Computed values

According to rev-vdW-DF2, an ordered monolayer of the silanetriol C2H8O3Si (O-H* + R-Si(OH)3 → O-Si(OH)2R* + H2O, R = ethyl) on α-Al2O3(0001) (hydroxylated, 15.3 μ-OH/nm²) (grafting density 3.41 molecules/nm², 2 per simulation cell) (remark: the silanes aren't cross-linked) has a mean number of bonds to the surface of 1 per molecule and a mean bond length from the molecule's Si to the surface's O of 1.67 Å.

At the rev-vdW-DF2 level, an ordered monolayer of the thiol C2H6S (R-SH → RS* + ½ H2, R = ethyl) on bare Cu(100) (4.51 molecules per nm², 2 per cell) (remark: without the metal adatoms that real thiolates bind) shows a mean number of bonds to the surface of 3 per molecule and a mean bond length from the molecule's S to the surface's Cu of 2.31 Å.